MgZnCdHgSe4 (I-4); PET-OMat-S (machine-learned potential); formation enthalpy: -0.68 eV per atom
CuPt₂Ni (Pmmm); SevenNet-0 (machine-learned potential); formation enthalpy: -0.11 eV per atom
Al₂MgB₂O₇ (R32); PBEsol; formation enthalpy: -2.79 eV per atom
Pb₅Sn₂Si (R3m); PET-OMat-S (machine-learned potential); formation enthalpy: 0.29 eV per atom
Zn₂AuTi (P4/mmm); LDA; formation enthalpy: -0.26 eV per atom
Hg₄Mg₂STe₅ (P3m1); r2SCAN; formation enthalpy: -0.49 eV per atom
Sc3Ni2Zn (P4/mmm); r2SCAN; formation enthalpy: -0.46 eV per atom
Ga2SSe2 (Imm2); PBEsol+D4; formation enthalpy: -0.61 eV per atom
AlGaS2Te (Cc); PBEsol; formation enthalpy: -0.72 eV per atom
YZn2Al (R-3m); r2SCAN; formation enthalpy: -0.36 eV per atom
Ir₂CaO₆ (P3̄1m); LDA (remark: doubtful: it includes the strain energy of another functional's geometry); formation enthalpy: -1.59 eV per atom
CaSr₂SbBrCl₂ (P4/mmm); PET-OMAD-S (machine-learned potential); formation enthalpy: -1.89 eV per atom
ZnRbSb (P6̄m2); PBEsol; formation enthalpy: -0.36 eV per atom
AuPt₃Ca₂ (R3̄m); PBEsol; formation enthalpy: -0.84 eV per atom
BiSbSTeSe (Cm); SevenNet-0+D3(BJ) (machine-learned potential); formation enthalpy: -0.33 eV per atom
Ag₃Zn (Pmmm); HSE06 (remark: doubtful: it includes the strain energy of another functional's geometry); formation enthalpy: -0.02 eV per atom
Zn₂BC₂ (I4/mmm); HSE06; formation enthalpy: 0.72 eV per atom
full-Heusler SnPd₂Sc; PBEsol; formation enthalpy: -0.91 eV per atom
GaZnY₂ (Amm2); r2SCAN-L (remark: doubtful: it includes the strain energy of another functional's geometry); formation enthalpy: -0.52 eV per atom
InAl₂Co₆Hf₃ (Immm); r2SCAN; formation enthalpy: -0.45 eV per atom
Sn₃Mn₄Ba₄Ge (I4mm); PBEsol (remark: not the ground state); formation enthalpy: -0.19 eV per atom
SrBaSe₂O₆ (R3̄); r2SCAN+D3(BJ); formation enthalpy: -2.00 eV per atom
AuNiRh₄ (P4/mmm); r2SCAN+rVV10; formation enthalpy: 0.11 eV per atom
SnAlAg (F4̄3m); PBEsol; formation enthalpy: 0.02 eV per atom